Calculated properties

r²SCAN+rVV10 run on Ir(111) (clean), band of the rock of CH3 bonded to N (the highest in wavenumber of 3 such; one mode per cell) at the reacting site after the step SiMe3* → SiMe2* + Me* (earlier: SiMe3(NMe2) dissociates at its bond to NMe2), 1.0 nm² supercell (remark: such values missed their lab check in r2SCAN+rVV10; the product may have lower forms) finished: harmonic wavenumber = 1192 cm-1, harmonic wavenumber with D in place of H = 1049 cm-1
rev-vdW-DF2 run on adsorbate-free β-phase Ga2O3(010), ordered monolayer of the carboxylic acid C11H5F17O2 (R-COOH → RCOO* + H*, R = 1H,1H,2H,2H-perfluorodecyl, H* on a surface anion) (remark: this kind of calculation missed its lab check) finished: packing density with the lowest energy per molecule (out of 1.46 and 2.91) = 1.46 molecules/nm²
LAK on r²SCAN geometries run on non-crystalline In–Ga–Zn oxide with [In]:[Ga]:[Zn] = 1:3:2, O atom (bonded to 1 In, 1 Ga and 2 Zn; 3.32 Å from the defect) at an O vacancy holding one H (charge +1; as H on metal; the missing O was bonded to 2 Ga and 1 Zn; nearest metals Ga at 1.8 Å, Ga at 1.9 Å, Zn at 2.2 Å, Ga at 2.9 Å and Zn at 3.4 Å) (remark: such values missed their lab check; a learned potential made the glass) finished: quadrupole coupling C_Q of ¹⁷O = 3.37 MHz
ωB97M-V//r²SCAN+rVV10 run on InP(110) at zero adsorbate coverage, etch step *PH2 + *PH → *P + PH3(g) (PH3 forming from PH2 and a neighbouring PH; once the site has reacted with 3 HBr), surface unit cell of 1.47 nm² (remark: not checked against measurements; a higher saddle may lie on the way; the initial surface may have a lower form; the reference surface relaxed to a lower form; the saddle covers only a later part of the step) finished: activation barrier = 1.26 eV
r²SCAN on r²SCAN+rVV10 geometries run on hydroxylated wurtzite ZnO(0001), with 5.6 bridging OH per nm², adsorbed product of the step O-H* + SnMe4 → O-SnMe3* + CH4, coverage 0.92 per nm² (remark: the slab has an unscreened polarization field; the product may have lower forms) finished: shift of the vacuum level by the adsorbate (relative to the adsorbate-free surface) = 0.10 eV
HISS run on carbon on the oxygen site near the interface of a-HfO2 on a-In3GaZn2O8, depth in a-In3GaZn2O8 = 0.5 Å, relative to interface 1 (remark: one site in one model; a metastable level in HSE06; the glass itself may hold the carrier; includes a wider rearrangement of the stack; the same calculation in HSE06 missed its lab check) finished: transition level above valence band of amorphous In3GaZn2O8 (+4/+3) = 3.18 eV
DD-PBE0 run on oxygen interstitial defect in a-In-Zn-O, In/Zn = 1/5, site-averaged value (remark: a learned potential made the glass; not checked against measurements; it may sooner change its charge at most sites; a lower hop is often missed) finished: lowest single-hop barrier (charge -2, the spare oxide ion moves on) = 1.14 eV, lowest single-hop barrier (charge 0, the O-O bond passes to another pair of O) = 1.41 eV
HSE06 hybrid DFT run on alpha-quartz silica (space group P3221, trigonal), Zr–F complex (Zr(Si)–F(i)), charge 0, spin 1/2, about C1 symmetry, nucleus: Si with 4 O at 1.60 to 1.62 Å, 4.58 Å from the atom with the most spin finished: net spin on the atom (in its Voronoi cell) = 0.000 electrons
binary-encounter-Bethe (BEB) theory on G0W0 levels//ωB97X-D3(BJ) run on gaseous Sb(SH)3, name: tris(sulfanyl)antimony (remark: not checked against measurements) finished: electron-impact ionization rate coefficient (Maxwellian electrons, kT = 2 eV) = 8.4e-16 m³/s, electron-impact ionization rate coefficient (Maxwellian electrons, kT = 3 eV) = 6e-15 m³/s, electron-impact ionization rate coefficient (Maxwellian electrons, kT = 5 eV) = 3.4e-14 m³/s, electron-impact ionization rate coefficient (Maxwellian electrons, kT = 10 eV) = 1.5e-13 m³/s
r2SCAN meta-GGA run on amorphous oxide of In and Ga in the atomic ratio 1:1, In atom (bonded to 5 O; 3.71 Å from the defect) at interstitial H (charge -1; as a hydroxyl; nearest metals Ga at 2.4 Å, In at 2.7 Å, In at 2.8 Å, Ga at 3.0 Å and Ga at 3.1 Å) (remark: not checked against measurements; a learned potential made the glass; it may ionize in a larger cell; metals trap two of the electrons, and in HSE06 such forms are almost never as stable as charge +1; without the cell's charged background, about 0.2 eV higher per unit of positive charge; with the core hole its sign may differ) finished: initial-state In 1s binding-energy shift (relative to its element's mean in the defect-free film) = -0.21 eV, initial-state In 1s binding-energy shift (relative to the same atom without the defect) = 0.20 eV
r²SCAN+rVV10 run on W(110) at a terrace loading of 5.3 Cl/nm², etch step *WOCl2 + *Cl → WOCl3(g) (the W is an adatom, and takes Cl from the terrace), surface unit cell of 1.13 nm² (remark: the saddle may be that of another motion) finished: zero-point correction to the activation barrier = 0.00 eV
r2SCAN meta-GGA run on amorphous oxide of In and Ga in the atomic ratio 3:1, In atom (bonded to 4 O; 3.55 Å from the defect) at an O vacancy holding two H (charge 0; as two H on metals; the missing O was bonded to 3 In and 1 Ga; nearest metals Ga at 2.1 Å, In at 2.2 Å, In at 2.2 Å, In at 2.3 Å and In at 3.6 Å) (remark: such values missed their lab check, which had only other elements; a learned potential made the glass) finished: quadrupole coupling C_Q of ¹¹⁵In = 214 MHz, field-gradient asymmetry η = 0.22